Simulation summary

Formula & Symmetry & Case & Functional & Remark & Result & observed \\
\hline
TaNbW$_{3}$ & I4mm & (110) face, 6.8 Å thick film & GGA-PBEsol & doubtful: it includes the strain energy of another functional's geometry & E$_{surf}$ 3.34 J m-2 & - \\
Ge4Si4TaTi2Zr & C222 & - & r2SCAN meta-GGA & - & cell volume per atom 15.6 Å³/atom & - \\
Ga2TeSe & P-6m2 & - & r2SCAN+D3(BJ) & - & K$_{0}$ 28 GPa & - \\
GaB$_{2}$As$_{3}$ & Cmc2$_{1}$ & - & MACE-MPA-0 (machine-learned potential) & - & cell volume per atom 16.6 Å³/atom & - \\
titanium monoselenide & Pnma & - & PET-MAD-S 1.6 (machine-learned potential) & - & enthalpy of formation -1.27 eV atom⁻¹ & TiSe (phase not stated): formation enthalpy -222 kJ/mol (298.15 K, provisional value, uncertainty 42 kJ/mol, phase homogeneity range uncertain, calorimetry) \\
YSc$_{4}$N$_{5}$ & R$\bar{3}$m & neutral Sc monovacancy (V$_\text{Sc}$) (site 2 of 2), calculated in a cell of 30 atoms & GGA-PBEsol & - & average outward movement of the atoms coordinating the defect site 0.162 angstrom; greatest distance moved by any host atom 0.164 angstrom & - \\
epsilon-FeSi-type nickel monosilicide & - & (001) face, 8.9 Å thick film & GGA-PBEsol & - & E$_{surf}$ 1.09 J m-2 & - \\
rhombohedral Bi & R-3m & (11-20) surface, 13.8 Å film & PBE+D4 & - & workfunction 3.93 eV & Bi (R-3m): work function 4.4 eV (average of many determinations) \\
FePtNi$_{2}$ & Pmmm & - & DFT-LDA & - & enthalpy of formation -0.06 eV atom⁻¹ & - \\
NdMn$_{6}$SiGe$_{5}$ & P$\bar{6}$m2 & - & GGA-PBE & - & calculated E$_{g}$ 0.00 eV & - \\
TiPtSi$_{2}$ & Pmn2$_{1}$ & (100) face, 7.1 Å thick film & GGA-PBEsol & - & workfunction 3.85 eV & - \\
barium disilicide & P6/mmm & (11$\bar{2}$0) face, 4.1 Å thick film & GGA-PBEsol & - & density of states within about 0.2 eV of the Fermi energy 0.389 states/eV per atom & - \\